Calculated properties

Crystal  System  Functional  Remark  Activation energy for molecular desorption from the Arrhenius equation at 250 °C [eV]  log10 of the molecular desorption rate constant in s⁻¹ at 150 °C  log10 of the molecular desorption rate constant in s⁻¹ at 250 °C  log10 of the molecular desorption rate constant in s⁻¹ at 350 °C  log10 of the molecular desorption rate constant in s⁻¹ at 450 °C
a-Si₃N₄ with 4.3 NH₂/nm² and 4.3 NH/nm²  butanoic acid adsorbed, surface cell area 1.16 nm²  transition-state theory on optB88-vdW//r2SCAN+rVV10  not checked against measurements; one patch of a glass that a learned potential made; the slab has a lower form  1.11  4.9  7.5  9.2  10.4